compound, space group, system, method, intrinsic resistivity at 300 K [μΩ cm]
TiTa2NbC4, Pmm2, -, r2SCAN, 21.4
Sc3LiIn3Si2, P-62m, on the lattice of Sc3CuIn3Si2, PBEsol, 34.1
CaNi2Si, P6_3/mmc, -, PBEsol, 11.1
TiNbSnC, P6_3mc, -, r2SCAN, 27.0
Pd5CdAs, P4/mmm, keeping the Pd5InAs lattice, PBEsol, 8.8
TiRhAl5, P4/mmm, -, r2SCAN, 14.7
SrAg5Cd, I-4m2, -, r2SCAN, 11.7
AgCu2In, Ama2, -, r2SCAN, 6.9